First-principles data

| Compound | Space group | System | Functional | Remark | Result |
|---|---|---|---|---|---|
| Ba2Pt | R-3m | (11-20) surface, 13.5 Å film | DFT-LDA | - | work function 2.6 eV |
| Zn2Cr3GaSe8 | R-3m | - | DFT-LDA | not the ground state | largest spin moment on one atom 3.277 μB |
| TiCoAl | I4mm | (100) facet, 5.6 Å slab | r²SCAN | - | density of states within about 0.2 eV of the Fermi level 0.472 states/eV per atom; spin polarisation near the Fermi level 12.28 %; largest spin moment on one atom 1.504 μB |
| Sr6N2BiSb | Fm-3m | neutral N vacancy, 30-atom cell | r²SCAN | - | mean outward shift of the defect site's first shell of neighbours 0.117 Å; largest shift of a host atom 0.154 Å |
| Hf5Rh4Zn | P4/mmm | Zr-on-Hf substitution (ZrHf) (site 1 of 3), 1 out of 20 | r²SCAN | - | lattice constant a 3.313 Å; lattice constant c 15.78 Å; mean distance from the doped site to its 14 nearest neighbours 3.017 Å; change in volume per atom 0.122 % |
| SrPb2Te2Se | C2 | - | HSE | - | volume 34 Å³ per atom |
| Cu2ZnSnSe4 (CZTSe) | I-42m | Ge-on-Se substitution (GeSe), 25% Ge doping | r²SCAN | - | calculated gap between filled and empty levels 0.000 eV |
| NaFeGe2O6 | C2/c | - | PET-OMat-S (machine-learned potential) | not the ground state | volume 12 Å³ per atom |
| Sb4SSeTe4 | - | neutral Sb vacancy (site 4 of 4) in a sheet, 20-atom cell, from the pure elements | PET-OMat-S (machine-learned potential) | - | formation energy 1.2 eV |
| vysotskite (palladium(II) sulfide) | P42/m | Ni-on-Pd substitution (NiPd) (site 3 of 3), 1 out of 16 | PET-OMat-S (machine-learned potential) | - | substitution energy 0.3 eV |
| CaAgF3 | R3c | - | HISS | - | calculated band gap 5.3 eV |
| Sc2BiO2 | I4/mmm | (101) facet, 7.0 Å slab | GGA-PBEsol | - | calculated band gap 0.0 eV |